[r²SCAN] WMnB(100) (Pnma), B termination above Mn: γ_surf = 3.35 J/m2
[HSE06] tetragonal double perovskite barium yttrium tantalate, hydrogen at an interstitial site: (−1/+1) level relative to the valence band maximum = 4.08 eV, (−1/+1) level's depth below the conduction band minimum = 0.98 eV
[r2SCAN with HSE06 band edges] CsK2Ho(PO4)2 (P-3m1), oxygen self-interstitial: no. of unpaired electrons for defect charge +1 = 1, no. of unpaired electrons for defect charge 0 = 0.00, no. of unpaired electrons for defect charge -1 = 1, no. of unpaired electrons for defect charge -2 = 0.00
[r2SCAN+rVV10] GeSb2Se4 (R-3m): calculated band gap Eg = 0.26 eV
[r²SCAN] MnFe6Ga(0001) (P-6m2), MnFe3 termination above Fe3Ga: work function = 4.68 eV
[r2SCAN with HSE06 band edges] CuAlGeS4 (I-4), gallium incorporated on the germanium sublattice, in the growth that favours it most (remark: further charges may be stable): formation energy (EF = Eg/2) = 0.04 eV
[HSE06] Sr2Ca2As2O(116) (I4/mmm), half a layer of Sr2O termination above As, from the bulk band edges: IP = 3.82 eV
[r²SCAN] SrCuSeF (P4/nmm), self-trapped electron (remark: no self-trapped carrier was found): polaron self-trapping energy = 0.00 eV
[r2SCAN with HSE06 band edges] ferroelectric lithium tantalate (R3c), phosphorus at an interstitial site: (+3/+5) level relative to the valence band maximum = 2.73 eV, (+3/+5) level's depth below the conduction band minimum = 2.65 eV
[r²SCAN] ZnVSF5(001) (P-1), S termination above S: work function = 5.52 eV
[r2SCAN with HSE06 band edges] Y2Si2O7 (P21/m), Zr on Y's site (remark: further charges may be stable): emission linewidth at 300 K for hole capture by the 0 charge state = 0.71 eV
[r2SCAN with HSE06 band edges] AgZnGaS3 (Cm), missing sulfur atom, site 2a at 0.5 0 0.7 (remark: further charges may be stable): (0/+2) level relative to the valence band maximum = 0.34 eV, (0/+2) level's depth below the conduction band minimum = 1.60 eV